Computed values

The recoil ejection of O from the surface of fluorinated monoclinic HfO2(-111) surface with 18.3 F atoms per nm² (kick 25° from the outward normal at a random open azimuth to the O atom, which has 3 O-Hf bonds to the surface and lies 1.84 Å below the highest atom, 1.31 nm² cell at 0 K) was studied in r²SCAN, where its mean length of its O-Hf bonds to the surface (before the kick) equals 2.04 Å, its QTAIM charge of the kicked O atom prior to the kick equals -1.24 e and its mean Bader charge ⟨q_Hf⟩ of its bonding partners before the recoil equals 2.72 e.